Computed values

At the r2SCAN meta-GGA level, YCoGa6 in P4/mmm shows a number of electrons in occupied 4d states per Y atom of 2.0, a normalized first moment of the occupied Y 4d projected density of states about E_F of -2.67 eV, a number of electrons in occupied 3d states per Co atom of 8.1, a normalized first moment of the occupied Co 3d projected density of states about E_F of -1.47 eV, a number of electrons in occupied 4s states per Ga atom of 1.0 and a normalized first moment of the occupied Ga 4s projected density of states about E_F of -6.96 eV.